First-principles data

a (102)-oriented vanadium pentoxide surface (space group P4mm) was studied in r²SCAN, where its surface energy equals 0.24 J/m2.